DFT results

Calculations on the magnesium cadmium zinc sulfide Mg2CdZnS4 (space group P-42m) with LDA yield a static dielectric constant of 7.8.